NbVO4 (Cmmm), +0.75% uniaxial deformation along [001] | GGA-PBEsol (remark: doubtful) | density of states within about 0.2 eV of the Fermi level 0.590 states/eV per atom | energy relative to the unstrained cell 0.564 meV/atom
BaFe2SnO6 (P4/mmm) | r²SCAN (remark: doubtful) | density of states within about 0.2 eV of the Fermi level 0.348 states/eV per atom
Cr3FeSi4 (R3) | GGA-PBE | density of states within about 0.2 eV of the Fermi level 0.707 states/eV per atom | spin polarisation near the Fermi level -8.06 %
TaWMo2P4 (Pmm2), -0.8% (001) biaxial strain | revPBE+SOC | density of states within about 0.2 eV of the Fermi level 0.373 states/eV per atom
Bi2GaInSe6 (P-6m2) | GGA-PBE (remark: doubtful) | density of states within about 0.2 eV of the Fermi level 0.125 states/eV per atom
InS (P6_3mc) | GGA-PBEsol (remark: doubtful) | density of states within about 0.2 eV of the Fermi level 0.475 states/eV per atom | mean Fermi velocity 5.614 10⁵ m/s
PtPdNi2Ge4 (Pm), +0.75% (001) biaxial strain | GGA-PBEsol | density of states within about 0.2 eV of the Fermi level 0.301 states/eV per atom | energy relative to the unstrained cell 0.997 meV/atom | mean in-plane stress, positive in tension 1.514 GPa
TiSe2 (P-3m1), lattice fixed to that of TiS2 | MS2 | density of states within about 0.2 eV of the Fermi level 0.277 states/eV per atom | mean Fermi velocity 5.042 10⁵ m/s